Computed values

Task: estimate the SevenNet-0 (machine-learned potential) result for Pb<sub>2</sub>Ti<sub>2</sub>O<sub>5</sub>S in Amm2.
Answer: bulk modulus K 62 GPa

Q: What does vdW-DF-cx give for ZrSnGe<sub>2</sub>O<sub>8</sub> in P-1?
A: The conduction-band effective mass is 0.29 mₑ.

Task: estimate the HSE06@PBE result for a (100)-oriented slab of HfO<sub>2</sub> (hafnium(IV) oxide) (approximately 10 Å thick, with S on the outermost O sites).
Answer: valence band maximum below the vacuum level 7.2 eV

Task: estimate the optB88-vdW result for MoFeP in Pnma (remark: doubtful: it includes the strain energy of another functional's geometry).
Answer: formation energy from the elements -0.5 eV/atom

Q: What does r²SCAN give for InGa<sub>2</sub>N<sub>3</sub> in Cmc2<sub>1</sub>?
A: The theoretical bandgap energy is 1.0 eV.

Q: What does PBEsol give for MoFeAl in I4mm?
A: The unit cell dimension a is 2.833 Å, the lattice constant c is 9.614 Å, the density ρ is 7.698 g/cm³, the average nearest-neighbor distance is 2.483 Å and the minimum interatomic distance is 2.466 Å.

Task: estimate the LDA result for GeSb<sub>2</sub>Se<sub>4</sub> in R3m.
Answer: volume 25 Å3/atom

Task: estimate the r²SCAN result for Ag<sub>4</sub>WO<sub>4</sub> in I4/mmm.
Answer: theoretical bandgap energy 1.1 eV